DFT results

Crystal	Symmetry	System	Theory	Result
LiSr2CuSb2	P-6m2	in the LiSr2CuAs2 lattice	r2SCAN meta-GGA	mean nearest-neighbour (NN) spacing 2.764 Å; Sb-site bond length averaged over the 3 nearest neighbours 2.511 Å
CdGaSbTe	R3m	-	r2SCAN meta-GGA	cell volume per atom 31.9 A^3/atom
TaCo2B2	I4/mmm	-	GGA-PBEsol	average DOS within approximately ±0.2 eV of the Fermi level 0.598 states/eV per atom; polycrystalline shear modulus in the Voigt-Reuss-Hill approximation 196.0 GPa; E_VRH 487.6 GPa; stiffness matrix element C11 513.1 GPa; stiffness matrix element C12 223.9 GPa; stiffness matrix element C13 207.2 GPa
HfSi5C6	R3	(0001) plane strained biaxially by -1.5%	r2SCAN meta-GGA	lattice strain perpendicular to the (0001) planes 0.856 %